Simulation summary

We ran DFT-LDA on K4ThS4 [No. 12] (remark: doubtful) and found that its directionally averaged hole effective mass (harmonic mean) is 1.700 mₑ.
When CdTlN3O6 [R3] is calculated with SCAN (remark: doubtful), the directionally averaged hole effective mass (harmonic mean) is 1.505 mₑ.